{"formula": "aqueous [TaOF3(OH)(H2O)]⁻", "case": "octahedral, singlet", "xc": "B3LYP-D4/C-PCM with 12 explicit outer waters", "average Ta–F bond length [Å]": 1.977, "average Ta–O distance to the oxo ligands [Å]": 1.783, "mean bond length ⟨Ta–OH⟩ [Å]": 1.971, "⟨r(Ta–OH2)⟩ [Å]": 2.338, "number of H-bonds donated to outer-shell waters": 3, "number of solute–outer water hydrogen bonds with the solute as acceptor": 7}
{"formula": "[TaOF2(OH)3]²⁻(aq)", "case": "octahedral, S = 0", "xc": "B3LYP-D4/C-PCM with 12 explicit outer waters", "average Ta–F bond length [Å]": 2.051, "average Ta–O distance to the oxo ligands [Å]": 1.830, "mean bond length ⟨Ta–OH⟩ [Å]": 2.015, "number of H-bonds donated to outer-shell waters": 3, "number of solute–outer water hydrogen bonds with the solute as acceptor": 8}